Simulation summary

Ba6RhSb2 (P31m, no. 157), neutral Sb_i, 27-atom cell
functional: DFT (PBEsol)
density of states within about 0.4 eV of the Fermi level: 0.713 states/eV per atom